## TiSeTe [P-3m1]
rev-vdW-DF2 results
remark: without LO-TO splitting
highest optical phonon frequency at Γ: 290 cm-1

## BrCs2IO8 [#119], ε_biax = +1% in the (001) plane
DFT (r2SCAN) results
remark: without LO-TO splitting
highest optical phonon frequency at Γ: 890 cm-1